Within r2SCAN meta-GGA, a Ga atom (bonded to 4 O; 3.08 Å from the defect) at an O vacancy holding two H (charge +2; as one H on metal and a hydroxyl; the missing O was bonded to 3 Ga; nearest metals Ga at 1.9 Å, Ga at 2.0 Å, Ga at 2.1 Å, Zn at 3.0 Å and Ga at 3.1 Å) in amorphous Ga-Zn oxide (Ga:Zn = 5:1) (remark: such values missed their lab check; a learned potential made the glass) is found to have a quadrupole coupling C_Q of ⁷¹Ga of 17.1 MHz and a field-gradient asymmetry η of 0.37.